Calculated properties

r2SCAN+rVV10 predicts that Pnma BaSi2O5(100) on P42/mnm TiO2(100) has a work of separation of 0.290 J/m^2, a shortest nearest-neighbour distance across the interface of 2.75 Å and an interfacial dipole of -0.690 eV.
r2SCAN+rVV10 with HSE06 band edges predicts that SiO2(110) [I-42d] deposited on cubic Sc2O3(100), coincidence cell 3 has a VBO (film relative to the substrate) of -0.196 eV and a CBO (film relative to the substrate) of 1.95 eV.